{"formula": "ordered YMg₀.₅Zn₁.₅", "sg": "No. 166", "xc": "r²SCAN", "enthalpy of formation [eV/atom]": -0.30}
{"formula": "Rb₃TmO₃", "sg": "No. 12", "xc": "HSE", "remark": "4f levels left out", "computed minimum vertical gap between the valence and conduction bands [eV]": 3.54}
{"formula": "Mg(OH)₂·H₂O", "sg": "No. 9", "xc": "r²SCAN+D3", "enthalpy of formation [eV/atom]": -1.56}
{"formula": "ReMn₃", "sg": "No. 223", "xc": "GGA-PBE", "computed E_g [eV]": 0.00}